DFT results

Ra2TeF2 (I4/mmm), (100) slab, t_film = 4.4 Å
functional: HSE12s
IP: 3.75 eV

GaAl2N2P (P3m1)
functional: PET-OMAD-S (machine-learned potential)
bulk modulus B: 132 GPa

Pb4SnSe4Te (Cm), (010) slab, t_film = 6.5 Å
functional: DFT (LDA)
IP: 4.75 eV

CuAl3 (R-3m), (11-20) slab, t_film = 5.6 Å
functional: optB86b-vdW
workfunction: 4.36 eV

NbRu2Pt (P4/mmm), Ta on the Nb site (Ta_Nb), 1-in-8 replacement
functional: DFT-HSE06
substitution energy E_sub: -0.27 eV

MgScSe2 (P-3m1), neutral Se interstitial, 36-atom cell
functional: OFR2
average DOS within approximately ±0.4 eV of the Fermi level: 0.275 states/eV per atom

Sr2Mg2AgAu3Zn2 (C2)
functional: optB88-vdW
remark: doubtful: it includes the strain energy of another functional's geometry
formation enthalpy: -0.52 eV/atom

Zn4Sn4AsP5Sb2 (P1)
functional: SevenNet-0 (machine-learned potential)
shear modulus (VRH average): 17.73 GPa
isotropic Young's modulus in the Voigt–Reuss–Hill (VRH) scheme: 48.01 GPa
max. Γ phonon freq. (computed cell): 311.8 cm^-1
mixing enthalpy with respect to C2 Zn2Sn2As3Sb and C2 Zn2Sn2P3Sb: -1.842 meV per atom
VRH Poisson's ratio: 0.354
longitudinal acoustic velocity (polycrystalline average): 3.994 km s⁻¹

MgPbS2 (C2/m)
functional: mBEEF
reciprocal of the direction-averaged inverse hole effective mass: 0.745 m₀

WPd7Pt (Imm2)
functional: DFT-r2SCAN
formation enthalpy: -0.13 eV/atom

CoPt2 (Cmcm), (001) surface, 7.6 Å film
functional: DFT-PBEsol
avg. NN distance rNN: 2.573 Å
slab thickness d between the centres of the outermost atoms: 5.718 Å
separation of the closest pair of atoms: 2.478 Å

Pb4Cd3Te3Se4 (Cm)
functional: DFT-r2SCAN
formation enthalpy: -0.55 eV/atom